Ba4SnF10 [I4/m] was studied in SCAN (remark: doubtful: it includes the strain energy of another functional's geometry), where its formation energy equals -3.82 eV per atom.

Zr4LiC2Bi [P-6m2] was studied in SOGGA (remark: doubtful: it includes the strain energy of another functional's geometry), where its formation energy equals -0.55 eV per atom.

Within r2SCAN+rVV10, MgZnO2 [Pm] (remark: doubtful: it includes the strain energy of another functional's geometry) is found to have a formation energy of -2.33 eV per atom.

RuAl2 [#70] was studied in r²SCAN, where its formation energy equals -0.77 eV per atom.

Y2Co5P2 [#123] was studied in HSE06 (remark: doubtful: it relaxed to a cell whose proportions differ from the given one's by over 8%), where its formation energy equals -0.57 eV per atom.

Within HSE06, Na5CuAs2 [#166] is found to have a formation energy of -0.44 eV per atom.

IrPTe [#14] was studied in r²SCAN, where its formation energy equals -0.60 eV per atom.

YPdAu4 [F-43m] was studied in WC (remark: doubtful: it includes the strain energy of another functional's geometry), where its formation energy equals -0.47 eV per atom.

NiLi8 [#139] was studied in PET-OMat-S (machine-learned potential), where its formation energy equals 0.04 eV per atom.

Within PET-OMat-S (machine-learned potential), Cu2CoTiSe4 [#121] is found to have a formation energy of -0.41 eV per atom.

Within SevenNet-0 (machine-learned potential), ZnZrF6 (zinc fluorozirconate) [#163] is found to have a formation energy of -3.13 eV per atom.

AuC6F5 [#63] was studied in r2SCAN+D3(BJ), where its formation energy equals -0.67 eV per atom.

ZrNbFe3Co [#160] was studied in PBEsol, where its formation energy equals -0.25 eV per atom.

Within PET-OMat-S (machine-learned potential), FeRhIr4 [#38] is found to have a formation energy of -0.02 eV per atom.

Within SevenNet-l3i5+D3(BJ) (machine-learned potential), MgAgAlSe3 [#9] is found to have a formation energy of -0.77 eV per atom.

PbFBr [#63] (initial space group P21/m) was studied in SOGGA11 (remark: doubtful: it includes the strain energy of another functional's geometry), where its formation energy equals -1.39 eV per atom.

Within PET-OMat-S (machine-learned potential), Mn3Co4Pd [P-4m2] is found to have a formation energy of 0.06 eV per atom.

MgY2Ni9 [#160] was studied in SevenNet-0 (machine-learned potential), where its formation energy equals -0.37 eV per atom.

Ru3Ge4 [#166] was studied in r²SCAN, where its formation energy equals -0.03 eV per atom.

Within MACE-MPA-0 (machine-learned potential), Sc2ZrTiCo4 [P4/mmm] is found to have a formation energy of -0.34 eV per atom.

Cs2MgMnAg2S4 [C222] was studied in PBEsol, where its formation energy equals -0.86 eV per atom.

Within SevenNet-l3i5 (machine-learned potential), Zn2TiO4 (dizinc titanate) [#91] is found to have a formation energy of -2.11 eV per atom. When Zn2TiO4 (P4122) is measured, the formation enthalpy is -1649.8 kJ/mol (tetragonal, 298 K).

Within r²SCAN, SrRhIrGe2 [I-4m2] is found to have a formation energy of -0.80 eV per atom.

SrYNaSe3 [#63] was studied in HSE06 (remark: doubtful: it includes the strain energy of another functional's geometry), where its formation energy equals -1.83 eV per atom.

Within PET-OMAD-S (machine-learned potential), PbSnZnSe3 [I4mm] is found to have a formation energy of -0.41 eV per atom.

Within TPSS, NdRh6Ge4 [#187] (remark: doubtful: it includes the strain energy of another functional's geometry) is found to have a formation energy of -0.77 eV per atom.

Sc3AuIn2 [#123] was studied in TPSS, where its formation energy equals -0.57 eV per atom.

AlGeTaO6 [#102] was studied in TM (remark: doubtful: it includes the strain energy of another functional's geometry), where its formation energy equals -2.57 eV per atom.

Te4As3PS2 [#8] was studied in MACE-MPA-0+D3(BJ) (machine-learned potential), where its formation energy equals -0.01 eV per atom.

Within r²SCAN, Nb6CuP2 [P-62m] is found to have a formation energy of -0.49 eV per atom.

Within PBEsol, Mg2GeO4 (magnesium orthogermanate) [#36] is found to have a formation energy of -2.36 eV per atom.

Within vdW-DF-cx, Ti6Ga2O [#225] (remark: doubtful: it includes the strain energy of another functional's geometry) is found to have a formation energy of -0.98 eV per atom.